First-principles data

Ru(0001), with a quarter layer of O in hcp hollows (2×2) versus amorphous SiO2 with 4.1 OH per nm², initial uptake of tricarbonyl(trimethylenemethane)ruthenium with no inhibitor, p$_{precursor}$ = 10 Pa
functional: transition-state theory on optB88-vdW//r2SCAN+rVV10 (no better than guessing on published processes)
remark: r2SCAN+rVV10 missed its lab check on sticking probabilities; first steps on ideal surfaces, not a film's selectivity; one patch of a glass that a learned potential made; the reference surface relaxed to a lower form; the slab has a lower form; this approach missed its lab check on selectivity; uptake on O-covered Ru may be too high
log10 of the uptake rate on O-covered Ru over that on SiO2 (150 °C): 4.6